Hf2GaSi (100) (space group Pmn21, no. 31) (5.6 Å film) was studied in PBE, where its density of states within about 0.2 eV of the Fermi energy equals 0.739 states/eV per atom.
A (110) film of CoFe (about 10 Å thick, with Hf for the outermost Fe) was studied in PBEsol, where its density of states within about 0.2 eV of the Fermi energy equals 0.675 states/eV per atom, its spin polarisation of the electronic states near the Fermi level equals -14.42 % and its largest local spin magnetic moment μ_spin equals 2.740 μ_B.
Within WC, L12 ScPd3 (111) (4.6 Å film) is found to have a density of states within about 0.2 eV of the Fermi energy of 0.606 states/eV per atom.
Within PBE, a (001)-oriented slab of cadmium monoxide (about 12 Å thick, with Cu for the outermost Cd) is found to have a density of states within about 0.2 eV of the Fermi energy of 0.704 states/eV per atom.
epsilon-Au3In (100) (4.7 Å film) was studied in PBEsol, where its density of states within about 0.2 eV of the Fermi energy equals 0.366 states/eV per atom.
Within LDA, TiW2 (001) (space group Fmmm, no. 69) (6.7 Å film) is found to have a density of states within about 0.2 eV of the Fermi energy of 1.024 states/eV per atom.
Within r²SCAN, Ta2Ga3 (space group P4/m, no. 83) is found to have a density of states within about 0.2 eV of the Fermi energy of 0.437 states/eV per atom.
TlAuP2 (11-20) (space group R3m, no. 160) (6.1 Å film) was studied in PBE+D3, where its density of states within about 0.2 eV of the Fermi energy equals 0.354 states/eV per atom.
NaHfGa8 (010) (space group C2/m, no. 12) (4.5 Å film) was studied in PBEsol, where its density of states within about 0.2 eV of the Fermi energy equals 0.451 states/eV per atom.
Within PBE, SnSi5C2 (010) (space group Cm, no. 8) (5.4 Å film) is found to have a density of states within about 0.2 eV of the Fermi energy of 0.438 states/eV per atom.
iridium(IV) oxide (100) (space group P42/mnm, no. 136) (4.5 Å film) was studied in PBE, where its density of states within about 0.2 eV of the Fermi energy equals 0.909 states/eV per atom.
Within WC, Ca2Au2Pb (space group P4/mbm) (remark: doubtful) is found to have a density of states within about 0.2 eV of the Fermi energy of 0.397 states/eV per atom.
The (001) surface of PtCo2Si6 (space group Immm) (11.5 Å film) was studied in r²SCAN, where its density of states within about 0.2 eV of the Fermi energy equals 0.406 states/eV per atom.
The (010) surface of Pt2SeTe3 (space group Cm) (8.0 Å film) was studied in PBE, where its density of states within about 0.2 eV of the Fermi energy equals 0.620 states/eV per atom.
GaAlBi2 (space group P3m1, no. 156) was studied in PBE (remark: doubtful), where its density of states within about 0.2 eV of the Fermi energy equals 0.034 states/eV per atom.
Within LDA, LiZn3 (0001) (space group P63/mmc, no. 194) (4.4 Å film) is found to have a density of states within about 0.2 eV of the Fermi energy of 0.433 states/eV per atom.